First-principles data

According to GGA-PBEsol, Ga₂AlAg₃Au₃Y₃ (Imm2) (remark: doubtful: the cell and its end members may not have kept one structure) has a mixing energy relative to YAuAgAl and YAuAgGa in the F4̄3m structure of -5.435 meV atom⁻¹.